Simulation summary

Within r2SCAN+rVV10, a surface Ru atom (bonded to 6 Al and 4 Ru, and to O and C of the adsorbate; 0.1 Å above the adsorbate-free surface's top heavy atom; one of 2 alike) beside reacted tricarbonyl(2,3-dimethylbutadiene)ruthenium (split into C8H10O2Ru (on Al and Ru) and CO (on Ru)) on bare RuAl(110) (coverage 1.00 per nm²) (remark: other products may be lower) is found to have a minimum bond distance r_min(Ru–Al) of 2.52 Å, a largest bonded Ru–Al distance of 2.64 Å, a length of the shortest ruthenium–ruthenium bond of 2.93 Å, a d_max(Ru–Ru) of 3.04 Å, a Ru–O bond length to the adsorbate of 2.20 Å and a Ru–C bond length to the adsorbate of 2.31 Å.